We ran r²SCAN on Ta₄CoCuAl₄ (Amm2) (remark: without LO-TO splitting) and found that its maximum zone-center phonon frequency (no LO-TO splitting) is 350 cm^-1. When Ag₂CuNbTe₄ (P-42m) is calculated with PBEsol, the formation energy from the elements is -0.22 eV/atom. We ran SG4 on YScInN₃ (P3m1) ((10-10) in-plane biaxial strain of -0.75%) and found that its E(ε) − E(0) is 1.802 meV/atom and its mean in-plane normal stress in the tension-positive convention is -2.957 GPa. When WMoRh₂ (P4/mmm) is calculated with HSE03, the N(E) within ~0.2 eV of E_F is 0.391 states/eV per atom and the mean Fermi speed is 8.763 10⁵ m/s. When Nb2Ni3RhAl6 (I4mm) (at 10 GPa) is calculated with PET-MAD-S 1.6 (machine-learned potential), the lowest optical phonon frequency at Γ (imaginary shown as negative) is 137.3 cm^-1. When ZrTiN (Cmmm) is calculated with PET-MAD-S 1.6 (machine-learned potential), the volume per atom is 14.2 Å^3/atom. When SbGaS₃ (R3c) is calculated with r²SCAN, the formation energy from the elements is -0.42 eV/atom. When YHfPt₄Zn₂ (P-6m2) is calculated with HSE06, the calculated E_gap is 0.00 eV.